Computed values

r²SCAN run on hexagonal Li₂Be₃Si [P6₃/mmc] finished: average volume per atom = 11 A^3/atom
r²SCAN run on orthorhombic ScCuSi [Cmcm] finished: average volume per atom = 16 A^3/atom
r²SCAN run on orthorhombic Mg₇Hg₄ [Ibam] finished: average volume per atom = 22 A^3/atom
r2SCAN+D4 run on PtHf2Se4S2 [P3m1] finished: average volume per atom = 24 A^3/atom